MnGe4Se5 in I4
functional: r2SCAN
remark: not the ground state
maximum local spin moment: 4.526 μB

Rh2CrSe4 in C2/m, up-up-down spin configuration
functional: r2SCAN
maximum local spin moment: 2.930 μB

SrBiFeNbO6 in R3
functional: HSE06
maximum local spin moment: 3.593 μB

CrLi3H6 in C2/m
functional: PBEsol+SOC
maximum local spin moment: 2.822 μB
maximum absolute local orbital moment: 0.014 μB

CoCaS2O8 in C2/m, ε_[100] = -1%, uniaxial
functional: PBEsol
maximum local spin moment: 2.607 μB
energy relative to the unstrained structure: 0.428 meV/atom
longitudinal stress in uniaxial tension (+) or compression (−): -0.703 GPa

In3Pd3Eu in Pmmn
functional: PBE+U
maximum local spin moment: 6.740 μB

NaMnVF6 in P312
functional: PBEsol
maximum local spin moment: 4.425 μB

RhLi2Ag2O4 in C2/m
functional: HSE06
maximum local spin moment: 0.634 μB

Mn2S3 in R-3c
functional: HSEsol
maximum local spin moment: 3.402 μB

NiPdF6 in R-3, spiral order, spins rotating in 90° steps
functional: LDA
maximum local spin moment: 1.459 μB
relative energy E_rel (ferromagnetic start = 0): 14.54 meV per Ni atom

rutile VO2 in P42/mnm, -0.75% uniaxial strain along [110]
functional: HSE06
maximum local spin moment: 0.894 μB

VTiO4 in Pmc2_1, -0.75% biaxial strain parallel to (001)
functional: PBEsol+U
maximum local spin moment: 1.063 μB

InCoI3 in C2/m
functional: HSE06
maximum local spin moment: 2.564 μB

InNi4BaO7 in F-43m, parallel spins
functional: AM05
maximum local spin moment: 1.553 μB

CoGe2F6 in P-1
functional: HSE06
maximum local spin moment: 2.790 μB

Ta2VO6 in P42/mnm, +1% biaxial strain in the (100) plane
functional: HSE06
remark: not the ground state
maximum local spin moment: 2.557 μB